First-principles data

## Pd4RhCa5 (P4/mmm)
SevenNet-l3i5 (machine-learned potential) results
elastic stiffness coefficient c44: 22.56 GPa
ν (Hill average): 0.362
polycrystalline longitudinal elastic wave velocity v_l: 3.950 km s⁻¹
v_t (polycrystal): 1.839 km s⁻¹
Debye temperature from elastic constants: 221.3 K

## Co3PtPd (R3m)
SevenNet-0 (machine-learned potential) results
elastic stiffness coefficient c44: 50.67 GPa
ν (Hill average): 0.338
polycrystalline longitudinal elastic wave velocity v_l: 4.555 km s⁻¹
v_t (polycrystal): 2.255 km s⁻¹
Debye temperature from elastic constants: 319.7 K

## Mo2WTi2Ta (P4/mmm)
EAM (force field) results
elastic stiffness coefficient c44: 107.7 GPa
energy of mixing ΔE_mix (reference states: TaW3Mo2 and TaTi3Mo2, both in space group P4/mmm): 98.56 meV atom⁻¹
ν (Hill average): 0.317
polycrystalline longitudinal elastic wave velocity v_l: 5.559 km s⁻¹
v_t (polycrystal): 2.876 km s⁻¹
Debye temperature from elastic constants: 376.3 K

## Ir4Mn (I4/m)
MACE-MPA-0 (machine-learned potential) results
remark: not the ground state
elastic stiffness coefficient c44: 213.8 GPa
ν (Hill average): 0.265
polycrystalline longitudinal elastic wave velocity v_l: 5.405 km s⁻¹
v_t (polycrystal): 3.056 km s⁻¹
Debye temperature from elastic constants: 419.3 K

## CaZn2TeO6 (R3)
SevenNet-0 (machine-learned potential) results
elastic stiffness coefficient c44: 43.61 GPa
ν (Hill average): 0.335
polycrystalline longitudinal elastic wave velocity v_l: 5.921 km s⁻¹
v_t (polycrystal): 2.949 km s⁻¹
Debye temperature from elastic constants: 427.1 K

## SnPd6La2 (P-3m1)
PET-OMAD-S (machine-learned potential) results
elastic stiffness coefficient c44: 14.93 GPa
ν (Hill average): 0.384
polycrystalline longitudinal elastic wave velocity v_l: 3.838 km s⁻¹
v_t (polycrystal): 1.667 km s⁻¹
Debye temperature from elastic constants: 208.3 K

## ordered InP0.5Sb0.5 (I-42d)
GGA-PBEsol results
elastic stiffness coefficient c44: 34.07 GPa
ν (Hill average): 0.292
empirically predicted hardness H_V: 3.854 GPa
polycrystalline longitudinal elastic wave velocity v_l: 4.028 km s⁻¹
v_t (polycrystal): 2.182 km s⁻¹
Debye temperature from elastic constants: 234.3 K

## CaYPTe (R3m)
GGA-PBEsol results
elastic stiffness coefficient c44: 46.21 GPa
ν (Hill average): 0.228
polycrystalline longitudinal elastic wave velocity v_l: 4.981 km s⁻¹
v_t (polycrystal): 2.955 km s⁻¹
Debye temperature from elastic constants: 327.6 K

## PdCo4Fe5 (P4/m)
MACE-MPA-0 (machine-learned potential) results
elastic stiffness coefficient c44: 131.9 GPa
ν (Hill average): 0.310
polycrystalline longitudinal elastic wave velocity v_l: 6.055 km s⁻¹
v_t (polycrystal): 3.178 km s⁻¹
Debye temperature from elastic constants: 460.3 K

## ordered Sr0.25Ca0.75Cu (P3m1)
SevenNet-l3i5 (machine-learned potential) results
elastic stiffness coefficient c44: 7.70 GPa
ν (Hill average): 0.322
polycrystalline longitudinal elastic wave velocity v_l: 3.313 km s⁻¹
v_t (polycrystal): 1.697 km s⁻¹
Debye temperature from elastic constants: 185.6 K

## Ba2ScTiO6 (Fm-3m)
r²SCAN results
elastic stiffness coefficient c44: 82.24 GPa
maximum site-projected spin moment: 0.180 μB
ν (Hill average): 0.263
polycrystalline longitudinal elastic wave velocity v_l: 6.851 km s⁻¹
v_t (polycrystal): 3.884 km s⁻¹
Debye temperature from elastic constants: 538.2 K

## SrNi2Ga2 (P4/nmm)
SevenNet-l3i5 (machine-learned potential) results
elastic stiffness coefficient c44: 17.18 GPa
ν (Hill average): 0.403
polycrystalline longitudinal elastic wave velocity v_l: 4.070 km s⁻¹
v_t (polycrystal): 1.639 km s⁻¹
Debye temperature from elastic constants: 209.9 K

## LiZrRhSn (F-43m)
GGA-PBEsol results
elastic stiffness coefficient c44: 95.06 GPa
ν (Hill average): 0.275
polycrystalline longitudinal elastic wave velocity v_l: 5.371 km s⁻¹
v_t (polycrystal): 2.991 km s⁻¹
Debye temperature from elastic constants: 390.6 K

## ZrHf3N3 (R3m)
SevenNet-0 (machine-learned potential) results
elastic stiffness coefficient c44: 49.51 GPa
ν (Hill average): 0.363
polycrystalline longitudinal elastic wave velocity v_l: 4.745 km s⁻¹
v_t (polycrystal): 2.203 km s⁻¹
Debye temperature from elastic constants: 310.3 K

## CoPtNi3 (R3m)
EAM (force field) results
elastic stiffness coefficient c44: 58.18 GPa
ν (Hill average): 0.343
polycrystalline longitudinal elastic wave velocity v_l: 4.658 km s⁻¹
v_t (polycrystal): 2.280 km s⁻¹
Debye temperature from elastic constants: 335.9 K

## Pt2RhRu3 (P3m1)
PET-MAD-S 1.6 (machine-learned potential) results
elastic stiffness coefficient c44: 65.82 GPa
ν (Hill average): 0.322
polycrystalline longitudinal elastic wave velocity v_l: 5.011 km s⁻¹
v_t (polycrystal): 2.570 km s⁻¹
Debye temperature from elastic constants: 353.7 K

## In2AsSb (I-42d)
PET-OMAD-S (machine-learned potential) results
elastic stiffness coefficient c44: 29.95 GPa
ν (Hill average): 0.297
empirically predicted hardness H_V: 3.307 GPa
polycrystalline longitudinal elastic wave velocity v_l: 3.661 km s⁻¹
v_t (polycrystal): 1.967 km s⁻¹
Debye temperature from elastic constants: 207.6 K

## AuPO4 (I-4)
r²SCAN results
elastic stiffness coefficient c44: 34.79 GPa
ν (Hill average): 0.209
polycrystalline longitudinal elastic wave velocity v_l: 4.520 km s⁻¹
v_t (polycrystal): 2.742 km s⁻¹
Debye temperature from elastic constants: 389.2 K

## Hf6Nb6SnSi3 (R-3)
MACE-MPA-0 (machine-learned potential) results
elastic stiffness coefficient c44: 80.86 GPa
highest Γ-point phonon frequency of the simulation cell: 246.4 cm-1
energy of mixing ΔE_mix (reference states: Hf3Nb3Si2 and Hf3Nb3Sn2, both in space group R-3): 10.58 meV atom⁻¹
ν (Hill average): 0.293
polycrystalline longitudinal elastic wave velocity v_l: 4.892 km s⁻¹
v_t (polycrystal): 2.645 km s⁻¹

## chalcopyrite SnCdAs2 (I-42d)
MACE-MPA-0 (machine-learned potential) results
elastic stiffness coefficient c44: 19.30 GPa
ν (Hill average): 0.363
polycrystalline longitudinal elastic wave velocity v_l: 3.518 km s⁻¹
v_t (polycrystal): 1.633 km s⁻¹
Debye temperature from elastic constants: 177.4 K
measured: transverse speed of sound 2.06 km/s, Debye temperature 234.4 K (T -> 0 K)

## K3H2Cl (P-3m1)
HSE results
elastic stiffness coefficient c44: 11.19 GPa
ν (Hill average): 0.226
polycrystalline longitudinal elastic wave velocity v_l: 4.088 km s⁻¹
v_t (polycrystal): 2.431 km s⁻¹
Debye temperature from elastic constants: 270.1 K

## HfNb4MoN6 (R3)
PET-OMat-S (machine-learned potential) results
elastic stiffness coefficient c44: 180.2 GPa
ν (Hill average): 0.271

## TiGeO4 (I41/a)
GGA-PBEsol results
elastic stiffness coefficient c44: 28.74 GPa
ν (Hill average): 0.374

## Hf4AlP (P4/mcc)
PET-OMAD-S (machine-learned potential) results
elastic stiffness coefficient c44: 79.98 GPa
ν (Hill average): 0.258
polycrystalline longitudinal elastic wave velocity v_l: 4.231 km s⁻¹
v_t (polycrystal): 2.415 km s⁻¹
Debye temperature from elastic constants: 302.3 K

## NiPdCo3 (R3m)
PET-OMat-S (machine-learned potential) results
elastic stiffness coefficient c44: 72.95 GPa
ν (Hill average): 0.294

## Cu2AgPt (P4/mmm)
EAM (force field) results
remark: doubtful: it relaxed to a cell whose proportions differ from the given one's by over 8%
elastic stiffness coefficient c44: 67.97 GPa
ν (Hill average): 0.338
polycrystalline longitudinal elastic wave velocity v_l: 3.889 km s⁻¹
v_t (polycrystal): 1.923 km s⁻¹
Debye temperature from elastic constants: 268.1 K

## PtNiO3 (R-3)
SevenNet-l3i5 (machine-learned potential) results
remark: not the ground state
elastic stiffness coefficient c44: 48.82 GPa
ν (Hill average): 0.343
polycrystalline longitudinal elastic wave velocity v_l: 5.015 km s⁻¹
v_t (polycrystal): 2.454 km s⁻¹
Debye temperature from elastic constants: 369.0 K

## InRuLa3 (P63/mmc)
PET-OMat-S (machine-learned potential) results
elastic stiffness coefficient c44: 17.87 GPa
ν (Hill average): 0.258
polycrystalline longitudinal elastic wave velocity v_l: 3.055 km s⁻¹
v_t (polycrystal): 1.746 km s⁻¹
Debye temperature from elastic constants: 184.5 K

## PdPt4Co (P4/mmm)
EAM (force field) results
elastic stiffness coefficient c44: 84.96 GPa
ν (Hill average): 0.383
polycrystalline longitudinal elastic wave velocity v_l: 4.361 km s⁻¹
v_t (polycrystal): 1.899 km s⁻¹
Debye temperature from elastic constants: 263.4 K

## Cu6La2Sr (P6/mmm)
PET-OMAD-S (machine-learned potential) results
remark: doubtful: it relaxed to a cell whose proportions differ from the given one's by over 8%
elastic stiffness coefficient c44: 18.03 GPa
ν (Hill average): 0.364
polycrystalline longitudinal elastic wave velocity v_l: 3.473 km s⁻¹
v_t (polycrystal): 1.604 km s⁻¹
Debye temperature from elastic constants: 198.5 K

## Ni2CoTa (I-4m2)
SevenNet-l3i5 (machine-learned potential) results
elastic stiffness coefficient c44: 85.21 GPa
ν (Hill average): 0.380
polycrystalline longitudinal elastic wave velocity v_l: 4.850 km s⁻¹
v_t (polycrystal): 2.137 km s⁻¹
Debye temperature from elastic constants: 310.2 K

## TeP2O6F2 (P-3)
SevenNet-l3i5+D3(BJ) (machine-learned potential) results
elastic stiffness coefficient c44: 15.63 GPa
ν (Hill average): 0.205